Simulation summary

Formula, Space group, Case, Method, Surface energy [J/m2]
CuPt-ordered GaAlAs2, R3m, (01-18) surface, r2SCAN, 0.79
RbGe3As3, Pnma, (001) surface, r2SCAN+rVV10, 0.37
monoclinic MoMnAs₂, "P2₁/m, No. 11", (10-1) face, r2SCAN, 1.17
hexagonal Mn₃Pt, "P6₃/mmc, No. 194", (20-21) face, r2SCAN, 1.61